r²SCAN+U+rVV10 run on orthorhombic magnesium manganese orthosilicate (MgMnSiO4) (#62) finished: E_f = -2.84 eV/atom